First-principles data

Compound, Symmetry, System, Theory, Remark, Result, expt.
monoclinic Zr3PdSi3, C2/m, "biaxial ε_∥ = +4.5%, (001) plane", PBEsol, -, average volume per atom 18 Å3/atom, -
tetragonal CrRh4NiGa2, P4/mmm, -, PBEsol, -, electronic density of states near the Fermi level (within about 0.2 eV) 1.041 states/eV per atom; spin polarisation of the electronic states near the Fermi level -17.76 %; largest local magnetic moment (spin contribution) 2.268 μB, -
monoclinic InBiO2, C2/c, -, MACE-MPA-0 (machine-learned potential), without LO-TO splitting, highest phonon wavenumber at q = 0 (without LO–TO splitting) 473 cm⁻¹, -
tetragonal Pd2AuTl, P4_2/mmc, pressurized to 2 GPa, PBEsol, -, electronic density of states near the Fermi level (within about 0.4 eV) 0.358 states/eV per atom, -
tetragonal BaCa3S4, P4/mmm, -, MS0, -, calculated band gap E_g 2.9 eV, -
orthorhombic Mn2Pd4SiGe, Amm2, ferromagnetic (110) sheets with alternating magnetization, MS-B86bl, -, electronic density of states near the Fermi level (within about 0.4 eV) 0.387 states/eV per atom; largest local magnetic moment (spin contribution) 4.020 μB, -
orthorhombic LuSiNO2, Imma, -, PBE0, -, calculated band gap E_g 4.4 eV, -
trigonal SnGe2STe2, P-3m1, pressurized to 3 GPa, PET-MAD-S 1.6 (machine-learned potential), -, average volume per atom 25 Å3/atom, -
cubic Hf4NiPd7Al4, P-43m, -, MACE-MPA-0 (machine-learned potential), -, ΔE_f -0.8 eV/atom, -
trigonal InSbSe3, P3m1, -, rVV10, doubtful, directionally averaged hole effective mass (harmonic mean) 0.457 mₑ, -
pyrite-type TiO2, Pa-3, -, vdW-DF, -, directionally averaged hole effective mass (harmonic mean) 0.783 mₑ, "TiO2 (anatase, I41/amd): hole mass 0.8 m_e"
tetragonal WRu4, I4/m, -, SevenNet-l3i5 (machine-learned potential), -, isotropic shear modulus μ (Hill approximation) 85.54 GPa; E_Hill 233.9 GPa; elastic stiffness c11 384.0 GPa; elastic stiffness c12 233.8 GPa; elastic stiffness c13 263.1 GPa; elastic stiffness c33 351.4 GPa, -
hexagonal MgAuAs, P6_3/mmc, -, HSE06, doubtful: it includes the strain energy of another functional's geometry, ΔE_f -0.3 eV/atom, -
cubic NaSrHfBiO6, F-43m, -, MS0, -, calculated band gap E_g 2.0 eV, -
tetragonal Co4PtAl5, P4/mmm, "biaxial ε_∥ = -1.6%, (001) plane", PBEsol, -, average volume per atom 12 Å3/atom, -
tetragonal Ba2SrRuSe6, I4/m, -, MACE-MPA-0 (machine-learned potential), -, isotropic shear modulus μ (Hill approximation) 11.63 GPa; E_Hill 32.27 GPa; elastic stiffness c11 60.71 GPa; elastic stiffness c12 56.55 GPa; elastic stiffness c13 24.85 GPa; elastic stiffness c33 94.37 GPa, -
tetragonal TiNi4In3, I4/mmm, -, SCAN, doubtful: it includes the strain energy of another functional's geometry, ΔE_f -0.3 eV/atom, -
SrHSeBr, Cmc21, on the lattice of BaHSeBr, r2SCANh, -, calculated minimum direct band gap 4.380 eV, -
Sr2PtHg, R3m, -, optB86b-vdW, doubtful: it includes the strain energy of another functional's geometry, ΔE_f -0.5 eV/atom, -
trigonal CuLi2IrH6, P-3m1, -, HSE06, -, average volume per atom 10 Å3/atom, -
Ca6MoWO12, R-3, "+3% uniaxial strain along [11-20], other dimensions held", r²SCAN, -, E(ε) − E(0) 7.207 meV per atom; uniaxial stress σ (positive in tension) 5.754 GPa, -
monoclinic Pb2Ti3O8, C2/m, -, mBJ, -, calculated band gap E_g 2.4 eV, -
monoclinic Cd2Al2SiGeO8F2, C2, -, r²SCAN, -, directionally averaged hole effective mass (harmonic mean) 3.781 mₑ; isotropic shear modulus μ (Hill approximation) 67.19 GPa; E_Hill 174.0 GPa; Poisson's ratio from the Hill-averaged bulk and shear moduli 0.295; longitudinal sound speed in the polycrystalline material 6.674 km s⁻¹, -
trigonal CoAg2CuIn2, P3m1, -, LDA, -, net magnetic moment μ 0.2 μB/atom, -